Simulation summary

PbH4Se (Cmcm, no. 63) / DFT-HSE06 / computed minimum direct band gap: 2.90 eV / computed band gap including spin-orbit coupling: 2.20 eV / computed direct band gap with SOC: 2.33 eV
C16H12ClNO2S (Cc) / DFT-HSE06 / computed minimum direct band gap: 2.27 eV / computed band gap including spin-orbit coupling: 2.13 eV
Y(SeO4)Cl (C2/m, no. 12) / DFT-HSE06 / computed minimum direct band gap: 4.62 eV / computed band gap including spin-orbit coupling: 4.62 eV
BaGe2F6 (C2/c, no. 15) / DFT-HSE06 / computed minimum direct band gap: 5.87 eV / computed band gap including spin-orbit coupling: 5.73 eV
RbMo2O2F9 (P2/c) / DFT-HSE06 / computed minimum direct band gap: 5.46 eV / computed band gap including spin-orbit coupling: 5.44 eV
rhodochrosite (MnCO3) / DFT-HSE06 / computed minimum direct band gap: 5.60 eV
Ba2LuCu3O6 (P4/mmm, no. 123) / DFT-HSE06 / computed minimum direct band gap: 3.10 eV
CrRe2O8 (C2/m) / DFT-HSE06 / computed minimum direct band gap: 1.18 eV / computed band gap including spin-orbit coupling: 1.06 eV
Na2ThGeSe4 (P2/m) / DFT-HSE06 / computed minimum direct band gap: 2.16 eV / computed band gap including spin-orbit coupling: 1.85 eV / computed direct band gap with SOC: 2.16 eV
ZnFeSnO4 (P4122, no. 91) / r2SCAN+U / computed minimum direct band gap: 0.65 eV / computed band gap including spin-orbit coupling: 0.65 eV
Sr2YCu2MnO7 (Ima2, no. 46) / r2SCAN+U / computed minimum direct band gap: 1.06 eV
K3CrW2O9 (P-3m1) / DFT-HSE06 / computed minimum direct band gap: 3.39 eV / computed band gap including spin-orbit coupling: 3.09 eV
Nd2ONCl (P3m1, no. 156) / DFT-HSE06 (remark: 4f levels left out) / computed minimum direct band gap: 3.56 eV
PbCd2MnCl8 (P2/m, no. 10) / DFT-HSE06 / computed minimum direct band gap: 4.05 eV / computed band gap including spin-orbit coupling: 4.03 eV
SrAg2MnV2O8 (C2/c, no. 15) / DFT-HSE06 / computed minimum direct band gap: 3.23 eV
C4H12AlN (P21/c) / DFT-HSE06 / computed minimum direct band gap: 6.68 eV / computed band gap including spin-orbit coupling: 6.50 eV
Cs3HgMn2Cl9 (R-3m, no. 166) / DFT-HSE06 / computed minimum direct band gap: 3.80 eV / computed band gap including spin-orbit coupling: 3.78 eV
Na2GeOSe2 (Cmc21, no. 36) / DFT-HSE06 / computed minimum direct band gap: 3.15 eV / computed band gap including spin-orbit coupling: 2.73 eV
NaLi2Rh3O6 (C2/m, no. 12) / DFT-HSE06 / computed minimum direct band gap: 3.27 eV / computed band gap including spin-orbit coupling: 3.21 eV
C12H14AgF6N6P (C2/c, no. 15) / DFT-HSE06 / computed minimum direct band gap: 3.11 eV / computed band gap including spin-orbit coupling: 3.05 eV
Li3Rh2IrO6 (C2/m, no. 12) / DFT-HSE06 / computed minimum direct band gap: 3.00 eV / computed band gap including spin-orbit coupling: 2.74 eV / computed direct band gap with SOC: 2.78 eV
C14H10N2O2 (P-1, no. 2) / DFT-HSE06 / computed minimum direct band gap: 2.48 eV / computed band gap including spin-orbit coupling: 2.46 eV
C12H12HoNaO12 (C2221, no. 20) / DFT-HSE06 (remark: 4f levels left out) / computed minimum direct band gap: 3.76 eV
PbGa2UBr8 (P2/m, no. 10) / DFT-HSE06 / computed minimum direct band gap: 2.11 eV